| Crystal | Space group | Functional | Surface energy [J/m²] |
|---|---|---|---|
| (100) rock-salt YSb surface | Fm-3m | r²SCAN+rVV10 | 0.8 |